First-principles data

We ran r²SCAN on orthorhombic calcium aluminum selenide CaAl₂Se₄ [Fddd] and found that its ΔH_f is -1.41 eV atom⁻¹.
When tetragonal ThPoO₄ [I4₁/a] is calculated with r²SCAN, the ΔH_f is -2.58 eV atom⁻¹.
We ran GGA-PBEsol on cubic intermetallic LuYRh₂ [Fm3̄m] and found that its ΔH_f is -0.86 eV atom⁻¹.
We ran r2SCAN+rVV10 on LiBe2O2 [R-3m] and found that its ΔH_f is -2.14 eV atom⁻¹.
We ran r²SCAN on tetragonal CuAl₄As₃Se₂ [I4̄m2] and found that its ΔH_f is -0.67 eV atom⁻¹.
When Ag4VO4 [I-4] is calculated with r2SCAN+rVV10, the ΔH_f is -1.09 eV atom⁻¹.
We ran r2SCAN+rVV10 on tetragonal intermetallic Rh₂PtBe₄ [I4/mmm] and found that its ΔH_f is -0.67 eV atom⁻¹.
When tetragonal calcium cobalt nitride CaCoN [P4₂/mmc] is calculated with r²SCAN, the ΔH_f is -0.71 eV atom⁻¹.